When Ta at the Ru(0001)/Si-terminated 3C-SiC(111) coincidence interface (substituting on the most open Ru site, one solute atom per 0.76 nm², matched at 4:3 surface cells, rotated by 30°, SiC strained by 1.4% and 1.4%) is calculated with r²SCAN (remark: not checked against measurements; an idealized interface, with no sites tried inside the SiC), the segregation energy ΔE_seg from a bulk Ru substitutional site (negative if bound) is -0.90 eV.

We ran LC-ωPBE-D3(BJ)/SMD//B3LYP-D4 on the aqueous Si(NH2)3-NHSi(CH3)3 + HF + H3O⁺ reaction (Si–N cleavage, SiCN cluster model) (3 further explicit waters, etchant at 1 mol/L, its parts already together, a second alternative to the lowest path found, associative path) (remark: this method missed its lab check; ωB97M-V's Si-N barriers are far below those from measured etch rates) and found that its maximum Gibbs energy rise from the reactants or any minimum to a later transition state at 25 °C is 53.4 kJ/mol.

We ran ωB97M-V//PBE0-D3(BJ) on the gas-phase reaction SiMe3(OPh) → SiMe3 + OPh (remark: not checked against measurements) and found that its bond dissociation energy at 298 K (as an enthalpy) is 430.3 kJ/mol, its ΔGr at 298 K and 1 bar is 376 kJ/mol, its ΔGr at 500 K and 1 bar is 336 kJ/mol and its ΔGr at 700 K and 1 bar is 297 kJ/mol.

We ran B2GP-PLYP-D3(BJ)//ωB97X-D3(BJ) on the gas-phase electron-impact dissociative ionization BH(OH2) + e⁻ → H2O⁺ + BH + 2e⁻ (remark: not checked against measurements; a structure keeps a stray imaginary mode; the neutral has a lower form) and found that its thermochemical threshold at 0 K is 12.78 eV.

We ran ωB97M(2)//PBE0-D3(BJ) on the gas-phase reaction Co(CO)3(NO) → Co(CO)2(NO) + CO (remark: this method missed its lab check; the functionals disagree widely; far from the other functionals) and found that its bond dissociation energy at 298 K (as an enthalpy) is 267.0 kJ/mol.

We ran rev-vdW-DF2//r2SCAN+rVV10 on butanal adsorbed on amorphous HfO2 with 6.7 OH per nm² (non-dissociative adsorption, θ = 0.84 nm⁻²) (remark: not checked against measurements; one small patch, and a learned potential made the glass; a bond of the surface opens) and found that its adsorption energy (negative if bound) is -1.02 eV.

We ran r2SCAN+rVV10 on a Pca2_1 ZrO2 (100) slab in vacuum (6 cation layers) (polarization along c, chlorine substituted for oxygen 2:1 on both surfaces, 1 O replaced per surface per 26 Å² cell) (remark: not checked against measurements) and found that its average bond distance of surface chlorine coordinated by 1 cation is 2.43 Å, its average Bader charge q(Cl) at surface sites with 1 nearest-neighbour cation is -0.65 e, its ⟨M–Cl⟩ bond length of 2-coordinated surface Cl atoms is 2.60 Å, its average Bader charge on surface Cl atoms bonded to 2 cations is -0.68 e, its ⟨M–O⟩ bond length of 3-coordinated surface O atoms is 2.13 Å and its average Bader charge on surface O atoms bonded to 3 cations is -1.27 e.

We ran ωB97M-V//ωB97X-D3(BJ) on the gas-phase dissociative electron attachment e⁻ + GaMe2(CH2SiMe3) → GaMe(CH2SiMe3)⁻ + CH3 (remark: not checked against measurements) and found that its thermochemical threshold at 0 K is 2.06 eV.

We ran GGA-PBEsol on a perovskite cell of 8 BaTiO3 units with co-substitution of 1 Ti by Al and 1 O by F (zero-stress geometry with Cm symmetry, lowest-energy atomic arrangement found, axes chosen so that apc ≤ bpc ≤ cpc) (remark: the same calculation in PBEsol on the r2SCAN+rVV10 structure missed its lab check) and found that its electronic contribution to the permittivity along a is 5.92, its high-frequency dielectric constant along b is 5.92 and its ε∞ along c is 5.43.

We ran HSE06 on r2SCAN geometries on an In atom (bonded to 6 O at 2.06 to 2.41 Å) in amorphous In-Ga-Zn oxide (In:Ga:Zn = 4:1:1) (defect-free, quenched sample 1) (remark: such values missed their lab check, which had only other elements; a learned potential made the glass) and found that its QCC C_Q for In-115 is 334 MHz.

When tricarbonyl(trimethylenemethane)ruthenium adsorbed on a full inhibitor layer of pivalic acid (bound by tBuCOOH + OH* → C5H9O2* + H2O; 2.8 per nm²), less one molecule per cell, on a-SiO2 with an OH site density of 4.1 sites/nm² (surface cell area 1.45 nm²) is calculated with optB88-vdW//r2SCAN+rVV10 (remark: not checked against measurements; one patch of a glass that a learned potential made; the slab has a lower form), the molecular ΔE_ads (negative for binding) is -0.96 eV.

We ran transition-state theory on rev-vdW-DF2//r2SCAN+rVV10 on the reaction Ta(NMe2)5 → C10H29N5Ta* + H* (by C-H scission; Ta(NMe2)5 = pentakis(dimethylamido)tantalum) at a full inhibitor layer of aniline (bound by aniline → C6H6N* + ½ H2; 1.9 per nm²) on clean ruthenium (0001) surface (A = 1.57 nm², P = 10 Pa) (remark: not checked against measurements; a product has no bond to the surface, and might desorb; with estimated vibrations) and found that its log10(k_rev/s⁻¹) at 250 °C is 11.4.

We ran ωB97M-V/SMD//B3LYP-D4 with no outer waters on [Si(C2H3NO2)(OH)3]⁻(aq) (trigonal bipyramidal, singlet, ligand bound by 1 O on N and 1 carbonyl O; ligand, in any protonation state: acetohydroxamate) and found that its E_HOMO is -8.657 eV, its LUMO energy level (E_LUMO, potentially a diffuse state) is 0.816 eV, its implicit solvation energy is -279.4 kJ/mol and its electric dipole moment with respect to the center of mass is 1.47 D.

When (cyclopentadienyl)trimethoxohafnium adsorbed on a full inhibitor layer of (dimethylamino)trimethylsilane (bound by SiMe3(NMe2) → SiC5H14N* + ½ H2; 2.0 per nm²), less one molecule per cell, on bare W(110) (1.48 nm² cell) is calculated with optB88-vdW//r2SCAN+rVV10 (remark: not checked against measurements), the molecular ΔE_ads (negative for binding) is -2.90 eV.

We ran scalar-relativistic r2SCAN on the isolated neutral Ga–Ge diatomic system (for the lowest state found, signed by the polarity of the germanium end) and found that its dipole moment μ at an interatomic distance of 1.2 Å is -0.21 D, its dipole moment μ at an interatomic distance of 1.3 Å is -0.38 D, its dipole moment μ at an interatomic distance of 1.4 Å is -0.53 D, its dipole moment μ at an interatomic distance of 1.5 Å is -0.67 D, its dipole moment μ at an interatomic distance of 1.6 Å is -0.80 D and its dipole moment μ at an interatomic distance of 1.8 Å is -1.00 D.

We ran rev-vdW-DF2 on the reaction Rh(acac)* + H* → Rh* + Hacac* on Si-terminated MnP-type RhSi(011) (axes b < a < c) (Hacac: acetylacetone (enol), acac: acetylacetonate) (remark: the saddle is only one stage's, and another may be higher; the barrier may be far too high, as the path may not begin at the reactant's lowest pose; DFT didn't follow the whole path) and found that its Rh-O separation at the saddle point for the dissociating bond is 2.24 Å, its forming O-H bond distance at the TS is 1.28 Å, its modulus of the imaginary harmonic frequency of the transition structure on a rigid slab is 1004 cm-1, its net Bader charge on the adsorbate in the activated complex is -0.95 e and its ΔZPE‡ (forward) is -0.08 eV.